{"compound": "W3ReS8", "space_group": "P-6m2, hexagonal", "system": "(0001) plane strained biaxially by +1.5%", "method": "r²SCAN+D3(BJ)", "lattice parameter a [Å]": 3.227, "lattice parameter c [Å]": 24.43, "density ρ [g cm⁻³]": 7.492, "avg. NN distance r_NN [Å]": 2.409, "shortest S nearest-neighbour distance [Å]": 2.379, "maximum first-shell bond length around sulfur [Å]": 2.419}
{"compound": "Ga4AlInN6", "space_group": "R3", "system": "+2% biaxial strain in the (11-20) plane", "method": "DFT-PBEsol", "strain energy [meV/atom]": 9.975, "average in-plane stress (tensile positive) [GPa]": 6.753}
{"compound": "LaNiAs2", "space_group": "P4/nmm, tetragonal", "system": "(001) plane strained biaxially by -1%", "method": "HISS+SOC", "D(E) averaged from about 0.2 eV below to about 0.2 eV above E_F [states/eV per atom]": 0.376, "strain energy [meV/atom]": 2.346, "average in-plane stress (tensile positive) [GPa]": -1.762}
{"compound": "Ca2LaGaCu2Se6", "space_group": "Pm, monoclinic", "method": "DFT-HSE06", "formation enthalpy [eV/atom]": -1.31}
{"compound": "chalcopyrite copper aluminum ditelluride", "system": "(001) plane strained biaxially by -1.5%", "method": "B3LYP", "calculated electronic band gap [eV]": 2.59, "experimental value": "unstrained CuAlTe2 (I-42d): band gap = 2.06 eV (approximate)"}
{"compound": "Na2SnCl4", "space_group": "Cmmm, orthorhombic", "system": "fixed Na2SnBr4 cell", "method": "DFT-PBEsol", "aggregate shear-wave velocity V_S [km/s]": 1.503, "θ_D from elastic constants [K]": 158.3}
{"compound": "ZrNbInC", "space_group": "P-3m1, trigonal", "method": "DFT-PBEsol", "formation enthalpy [eV/atom]": -0.64}
{"compound": "CoAg", "space_group": "P21/m", "method": "MACE-MPA-0 (machine-learned potential)", "remark": "doubtful", "volume per atom [Å³ per atom]": 14.6}